Computed values

Within BLYP, spinel ZnGa2O4 in Fd-3m is found to have a maximum Gamma-point phonon wavenumber with the LO-TO correction of 644 1/cm. Within revPBE, β-MnS is found to have a maximum Gamma-point phonon wavenumber with the LO-TO correction of 313 1/cm and a longitudinal optical phonon frequency at the Γ point of 313 1/cm. perovskite KCoF3 was studied in r²SCAN+D4 (remark: with PBEsol+U's ε∞), where its maximum Gamma-point phonon wavenumber with the LO-TO correction equals 523 1/cm. Within HSEsol, brucite Mg(OH)2 is found to have a maximum Gamma-point phonon wavenumber with the LO-TO correction of 3888 1/cm. Within DFT-LDA, hcp Zn (remark: the same as without the splitting, since it has no polar mode) is found to have a maximum Gamma-point phonon wavenumber with the LO-TO correction of 170 1/cm. rock-salt CrN in Fm-3m was studied in DFT (PBEsol) (remark: the same as without the splitting, since it is a metal in PBEsol), where its maximum Gamma-point phonon wavenumber with the LO-TO correction equals 551 1/cm. Within r²SCAN-L, Nb2AlC MAX phase in #194 (remark: the same as without the splitting, since it is a metal in r²SCAN-L) is found to have a maximum Gamma-point phonon wavenumber with the LO-TO correction of 621 1/cm. hexagonal close-packed Mg was studied in DFT-LDA (remark: the same as without the splitting, since it has no polar mode), where its maximum Gamma-point phonon wavenumber with the LO-TO correction equals 258 1/cm. SrBi2Nb2O9 in #36 was studied in r²SCANh, where its maximum Gamma-point phonon wavenumber with the LO-TO correction equals 904 1/cm. Within PBE0, olivine-type LiNiPO4 is found to have a maximum Gamma-point phonon wavenumber with the LO-TO correction of 1195 1/cm. Within BLYP, URu2Si2 in I4/mmm (remark: the same as without the splitting, since it is a metal in BLYP) is found to have a maximum Gamma-point phonon wavenumber with the LO-TO correction of 382 1/cm. Within r²SCAN+rVV10, Y-123 (Ba2YCu3O7) (remark: the same as without the splitting, since it is a metal in r²SCAN+rVV10) is found to have a maximum Gamma-point phonon wavenumber with the LO-TO correction of 587 1/cm. wolframite NiWO4 was studied in r²SCAN+U (remark: with HSE06's ε∞), where its maximum Gamma-point phonon wavenumber with the LO-TO correction equals 902 1/cm. Within vdW-DF3-opt2, diamond cubic Si in #227 (remark: the same as without the splitting, since it has no polar mode) is found to have a maximum Gamma-point phonon wavenumber with the LO-TO correction of 507 1/cm. In experiments on Si (Fd-3m), the zone-centre LO phonon is 64 meV (298 K). bismuthinite (Bi2S3) in #62 was studied in r²SCAN0, where its maximum Gamma-point phonon wavenumber with the LO-TO correction equals 326 1/cm. Within B3LYP, K2SO4 in Pnma is found to have a maximum Gamma-point phonon wavenumber with the LO-TO correction of 1185 1/cm. Within r²SCAN+D4, monazite-type LaVO4 is found to have a maximum Gamma-point phonon wavenumber with the LO-TO correction of 948 1/cm. BiCu3S3 in P212121 was studied in B3LYP, where its maximum Gamma-point phonon wavenumber with the LO-TO correction equals 328 1/cm. CdO in #225 was studied in r²SCANh, where its maximum Gamma-point phonon wavenumber with the LO-TO correction equals 475 1/cm and its longitudinal optical phonon frequency at the Γ point equals 475 1/cm. When it is measured, the zone-centre LO phonon is 527 cm⁻¹ (cubic). CoTiO3 in #148 was studied in PBE0, where its maximum Gamma-point phonon wavenumber with the LO-TO correction equals 779 1/cm. cubic spinel CdCr2O4 was studied in r²SCAN+U (remark: with HSE06's ε∞), where its maximum Gamma-point phonon wavenumber with the LO-TO correction equals 692 1/cm. t-Na3PS4 was studied in revPBE, where its maximum Gamma-point phonon wavenumber with the LO-TO correction equals 536 1/cm. Within revPBE, rutile ZnF2 in P42/mnm is found to have a maximum Gamma-point phonon wavenumber with the LO-TO correction of 460 1/cm. Within r²SCAN+D4, sulvanite (Cu3VS4) is found to have a maximum Gamma-point phonon wavenumber with the LO-TO correction of 461 1/cm. 2H-WSe2 was studied in HSEsol, where its maximum Gamma-point phonon wavenumber with the LO-TO correction equals 324 1/cm. Within PBE+U, beta-K2CrO4 is found to have a maximum Gamma-point phonon wavenumber with the LO-TO correction of 956 1/cm. Within RPBE, ZrS3 in #11 is found to have a maximum Gamma-point phonon wavenumber with the LO-TO correction of 526 1/cm. rock-salt PbSe in Fm-3m was studied in HSE06+D3, where its maximum Gamma-point phonon wavenumber with the LO-TO correction equals 155 1/cm and its longitudinal optical phonon frequency at the Γ point equals 155 1/cm. In the lab, it shows a zone-centre LO phonon of 133 cm⁻¹ (NaCl type, 300 K). Within PBEsol, harmonic, on the crystal relaxed again in that, CdSiP2 in #122 is found to have a maximum Gamma-point phonon wavenumber with the LO-TO correction of 496 1/cm. Ta4AlC3 in P63/mmc was studied in revPBE+D3 (remark: the same as without the splitting, since it is a metal in revPBE+D3), where its maximum Gamma-point phonon wavenumber with the LO-TO correction equals 739 1/cm. Within revPBE, zinc-blende AlN is found to have a maximum Gamma-point phonon wavenumber with the LO-TO correction of 859 1/cm and a longitudinal optical phonon frequency at the Γ point of 859 1/cm. In experiments on it, the zone-centre LO phonon is 897 cm⁻¹ (zincblende). gray tin (Sn) was studied in rev-vdW-DF2 (remark: the same as without the splitting, since it has no polar mode), where its maximum Gamma-point phonon wavenumber with the LO-TO correction equals 175 1/cm. Experiment gives it a zone-centre LO phonon of 200 cm⁻¹ (298 K, semiconducting form).